Task: estimate the HISS+SOC result for tetragonal Ca4BiTe2Br(100) (space group I4/mmm, tetragonal) (t_film = 12.5 Å).
Answer: electron affinity 2.4 eV

Q: What does HSE give for orthorhombic Cd4HgS4Se(010) (space group Imm2, orthorhombic) (t_film = 6.3 Å)?
A: The electron affinity is 3.9 eV.

Q: What does LDA give for tetragonal Cd2OTe(110) (space group I-42d, tetragonal) (t_film = 8.2 Å)?
A: The electron affinity is 4.9 eV.

Task: estimate the r²SCAN result for monoclinic Sc5GaN6(010) (space group C2/m, monoclinic) (t_film = 9.4 Å).
Answer: electron affinity 2.4 eV

Q: What does r²SCAN give for triclinic InGaB2As4(010) (space group P1, triclinic) (t_film = 7.4 Å)?
A: The electron affinity is 4.5 eV.

Q: What does TASK give for a nanosheet of rhombohedral SbSeCl (space group R-3m, rhombohedral) (2 ML)?
A: The electron affinity is 3.9 eV.

Q: What does LDA give for a sheet of TeSe2 (space group C2) (2 layers)?
A: The electron affinity is 4.1 eV.

Task: estimate the GGA-PBEsol result for a nanosheet of HfZrSnS6.
Answer: electron affinity 5.9 eV

Task: estimate the HSE12s result for the (001) surface of GeTe2 (space group C2/c) (14.4 Å film) (remark: doubtful: this k-mesh is coarse for a metal).
Answer: electron affinity 4.8 eV

Task: estimate the r²SCAN result for the (11-20) surface of Zr2TaSiC4 (space group P3m1) (6.8 Å film).
Answer: electron affinity 3.2 eV

Task: estimate the GGA-PBEsol result for orthorhombic GaAlSb2(100) (space group Pmn2_1, orthorhombic) (t_film = 8.7 Å).
Answer: electron affinity 3.9 eV

Task: estimate the r2SCAN+rVV10 result for a sheet of Zr3SSe5 (space group P31m) (2 layers).
Answer: electron affinity 5.2 eV

Q: What does HSE give for orthorhombic GaAlNAs(100) (space group Pmn2_1, orthorhombic) (t_film = 13.9 Å)?
A: The electron affinity is 3.9 eV.

Q: What does r²SCAN give for hexagonal CaCuSb(11-20) (space group P6_3/mmc, hexagonal) (t_film = 8.8 Å)?
A: The electron affinity is 3.0 eV.

Q: What does r2SCAN+D3(BJ) give for orthorhombic BaVS3(110) (space group C222_1, orthorhombic) (t_film = 22.9 Å)?
A: The electron affinity is 3.4 eV.

Q: What does HSE give for orthorhombic PbCd4Te5(100) (space group Imm2, orthorhombic) (t_film = 9.2 Å)?
A: The electron affinity is 3.4 eV.

Q: What does HSE give for monoclinic CsCaMnCl6(100) (space group C2, monoclinic) (t_film = 10.4 Å)?
A: The electron affinity is 5.9 eV.

Task: estimate the r²SCAN result for a (11-20) film of Cs2KI3 (about 10 Å thick ({110} on the underlying cubic axes)).
Answer: electron affinity 1.3 eV

Task: estimate the TASK result for monoclinic ScNbO4(110) (space group C2/c, monoclinic) (t_film = 9.0 Å).
Answer: electron affinity 2.0 eV

Q: What does r2SCAN+D3(BJ)-ATM give for the (100) surface of YTaN2O (space group Pnma) (11.4 Å film)?
A: The electron affinity is 3.2 eV.

Task: estimate the HISS result for a nanosheet of rhombohedral CaS2O6 (space group R3, rhombohedral) (1L).
Answer: electron affinity 1.7 eV

Task: estimate the HSE12s result for monoclinic FeTeO3F(001) (space group P2_1/c, monoclinic) (t_film = 12.3 Å) (remark: not the ground state).
Answer: electron affinity 3.8 eV

Q: What does SOGGA give for tetragonal Sr2ScO3F(100) (space group P4/nmm, tetragonal) (t_film = 4.0 Å)?
A: The electron affinity is 1.4 eV.

Task: estimate the HSE result for rhombohedral LuBiO2(11-20) (space group R-3m, rhombohedral) (t_film = 3.4 Å).
Answer: electron affinity 3.5 eV

Q: What does HSE12 give for the (10-10) surface of K2MnGeF6 (space group R-3) (3.5 Å film)?
A: The electron affinity is 1.3 eV.

Q: What does GGA-PBEsol give for monoclinic Ga2SSeTe(010) (space group Cm, monoclinic) (t_film = 9.7 Å)?
A: The electron affinity is 4.0 eV.

Task: estimate the r2SCAN+D3(BJ) result for a sheet of HfZrS2Se2 (space group Cm) (3 layers) (remark: doubtful).
Answer: electron affinity 5.1 eV

Task: estimate the GGA-PBEsol result for rhombohedral BaSrCl4(11-20) (space group R-3m, rhombohedral) (t_film = 7.5 Å).
Answer: electron affinity 1.4 eV

Task: estimate the PBEsol+U result for orthorhombic perovskite NaCoF3(100) (t_film = 5.6 Å) (remark: not the ground state).
Answer: electron affinity 3.2 eV

Q: What does optB88-vdW give for the (110) surface of Cs2RbAsF6 (space group Fm-3m) (13.3 Å film)?
A: The electron affinity is 1.6 eV.

Q: What does r²SCAN give for rhombohedral Cd4ZnS4Se(11-20) (space group R3m, rhombohedral) (t_film = 8.2 Å)?
A: The electron affinity is 4.1 eV.

Task: estimate the MS-B86bl result for monoclinic InGa3AlP5(010) (space group Cm, monoclinic) (t_film = 5.9 Å).
Answer: electron affinity 4.7 eV